Calculated properties

HISS gives a Si dangling bond (backed by three O) with added SH near the interface of SiO2 on Si0.75Ge0.25(110) strained to Si (4.3 Å into the amorphous SiO2 from interface 2) (remark: one site in one model; the site was built around H, so may be tight; a lower structure may be missing; not checked against measurements) a passivation reaction energy (negative if exothermic) exchanging atoms with orthorhombic S8 and H2 molecules (Fermi level at mid-gap of Si0.75Ge0.25) of -2.30 eV and a passivation reaction energy (negative if exothermic) from H2S, releasing 1/2 H2 (Fermi level at mid-gap of Si0.75Ge0.25) of -1.80 eV.